Simulation summary

| Formula | Symmetry | Case | Functional | Absolute value of the Seebeck coefficient S at n = 10¹⁸ cm⁻³ (n-type, same model) [μV K⁻¹] | m*_DOS (electrons, HSE06 bands) [m₀] |
|---|---|---|---|---|---|
| WTeSe | R3m | carriers: electrons | PBEsol, with HSE06's band energies | 440 | 0.96 |
| tetragonal As4BeGa2Sn | I-4, tetragonal | carriers: electrons | PBEsol, with HSE06's band energies | 280 | 0.26 |